First-principles data

Ba2AsCl (P63/mmc) | r2SCAN+rVV10 | shear elastic modulus 17.2 GPa | Young's modulus 43.4 GPa
PmNbO4 (C2/c) | r²SCAN | shear elastic modulus 54 GPa | Young's modulus 142 GPa
LuMoC2 (Pnma) | r²SCAN | shear elastic modulus 119.6 GPa | Young's modulus 302 GPa
AgHf4N3 (R-3m) | r²SCAN | shear elastic modulus 110.4 GPa | Young's modulus 279 GPa
Li2SeO4·H2O (P1) | r²SCAN | shear elastic modulus 16.6 GPa | Young's modulus 42.9 GPa
zirconium dioxide (Pbcn) | r²SCAN | shear elastic modulus 63 GPa | Young's modulus 164 GPa; vs observed: ZrO2 (phase not stated): shear modulus = 95 GPa (ceramic, 298 K, dense, CaO-stabilised), Young's modulus = 200 GPa (structural ceramic)
dysprosium pyrogermanate (P21/c) | r²SCAN | shear elastic modulus 51 GPa | Young's modulus 135 GPa
CaHgSn2O6 (Pmn21) | r²SCAN | shear elastic modulus 80 GPa | Young's modulus 208 GPa
Ag3Sn (I4/mmm) | r²SCAN | shear elastic modulus 22.3 GPa | Young's modulus 61.6 GPa; vs observed: Ag3Sn (Pmmn): Young's modulus = 78.9 GPa (nanoindentation)
YbCuAs (P63/mmc) | r²SCAN | shear elastic modulus 46 GPa | Young's modulus 116 GPa
lithium bismuthate (R3c) | r²SCAN | shear elastic modulus 73 GPa | Young's modulus 178 GPa
Dy2Sc3S6 (C2/c) | r²SCAN | shear elastic modulus 55 GPa | Young's modulus 135 GPa